Q: What does transition-state theory on r2SCAN+rVV10 (no better than guessing on published processes) give for the initial uptake of tricarbonyl(trimethylenemethane)ruthenium after the inhibitor butanal (100 Pa; a layer with a one-molecule gap in each cell wherever it stays) on NH2/NH-terminated a-Si3N4 (4.3 and 4.3 nm⁻², respectively) versus OH-terminated a-SiO2 (4.1 nm⁻²) (under 10 Pa of precursor) (remark: this method missed its lab check on sticking probabilities; first steps on ideal surfaces, not a film's selectivity; one patch of a glass that a learned potential made; the limits are for a further step that takes 1 s or no time; the reference surface relaxed to a lower form; the slab has a lower form; this approach missed its lab check on selectivity)?
A: The lower-bound log₁₀ uptake-rate ratio, Si3N4/SiO2, at 150 °C is -6.2, the lower-bound log₁₀ uptake-rate ratio, Si3N4/SiO2, at 250 °C is -6.6, the lower-bound log₁₀ uptake-rate ratio, Si3N4/SiO2, at 350 °C is -5.3, the upper limit of lg(R_Si3N4/R_SiO2) at T = 150 °C is -2.2, the upper limit of lg(R_Si3N4/R_SiO2) at T = 250 °C is 0.0 and the upper limit of lg(R_Si3N4/R_SiO2) at T = 350 °C is 2.2.